| compound | system | functional | remark | high-frequency dielectric constant perpendicular to the c axis | ε∞ (E ∥ c) |
|---|---|---|---|---|---|
| scandium-doped wurtzite GaN (41.7% of cation sites) | (0001) film, in-plane biaxial strain +2%, a single quasi-random Ga28Sc20N48 configuration | r2SCAN | the same calculation in r2SCAN+rVV10 missed its lab check | 5.91 | 6.09 |
| wurtzite AlN with Ca on 16.7% of the cation sites and Ti on 16.7% of the cation sites | stress-free, one quasi-random Al32Ca8Ti8N48 cell | r2SCAN | the same calculation in r2SCAN+rVV10 missed its lab check | 5.14 | 5.33 |
| wurtzite Al0.67Sc0.33N with La on 8.33% of the cation sites | (0001) film at +1% biaxial strain, one quasi-random Al28Sc16La4N48 cell | PBEsol | the same calculation in r2SCAN+rVV10 missed its lab check | 5.98 | 6.18 |
| lutetium-doped wurtzite AlN (33.3% of cation sites) | zero pressure, one Al32Lu16N48 SQS | HSE06 | the same calculation in r2SCAN+rVV10 missed its lab check | 4.78 | 4.95 |